Simulation summary

When ordered Hg0.5Cd0.5Te [Cm] is calculated with r2SCAN+rVV10, the Hg-projected ⟨ω_ph⟩ is 58 cm^-1, the Cd-projected ⟨ω_ph⟩ is 94 cm^-1 and the Te-projected ⟨ω_ph⟩ is 108 cm^-1.

We ran r2SCAN meta-GGA on BaPtB2O6 [R-3] and found that its Ba-projected ⟨ω_ph⟩ is 98 cm^-1, its Pt-projected ⟨ω_ph⟩ is 200 cm^-1, its B-projected ⟨ω_ph⟩ is 884 cm^-1 and its O-projected ⟨ω_ph⟩ is 516 cm^-1.

We ran r2SCAN meta-GGA on NASICON-type CsZr2P3O12 and found that its Cs-projected ⟨ω_ph⟩ is 66 cm^-1, its Zr-projected ⟨ω_ph⟩ is 233 cm^-1, its P-projected ⟨ω_ph⟩ is 653 cm^-1 and its O-projected ⟨ω_ph⟩ is 497 cm^-1.

When ZnK2O2 [Ibam] is calculated with r2SCAN meta-GGA, the K-projected ⟨ω_ph⟩ is 133 cm^-1, the Zn-projected ⟨ω_ph⟩ is 182 cm^-1 and the O-projected ⟨ω_ph⟩ is 328 cm^-1.

We ran r2SCAN meta-GGA on ErSeO3Cl [Pnma] and found that its Er-projected ⟨ω_ph⟩ is 132 cm^-1, its Se-projected ⟨ω_ph⟩ is 260 cm^-1, its Cl-projected ⟨ω_ph⟩ is 147 cm^-1 and its O-projected ⟨ω_ph⟩ is 436 cm^-1.

We ran r2SCAN meta-GGA on wesselsite (CuSrSi4O10) and found that its Sr-projected ⟨ω_ph⟩ is 132 cm^-1, its Cu-projected ⟨ω_ph⟩ is 225 cm^-1, its Si-projected ⟨ω_ph⟩ is 604 cm^-1 and its O-projected ⟨ω_ph⟩ is 511 cm^-1.

When β-V3S is calculated with r2SCAN meta-GGA, the V-projected ⟨ω_ph⟩ is 239 cm^-1 and the S-projected ⟨ω_ph⟩ is 330 cm^-1.

We ran r2SCAN+U+rVV10 on VRbCl3 [P63/mmc] and found that its Rb-projected ⟨ω_ph⟩ is 58 cm^-1, its V-projected ⟨ω_ph⟩ is 215 cm^-1 and its Cl-projected ⟨ω_ph⟩ is 173 cm^-1.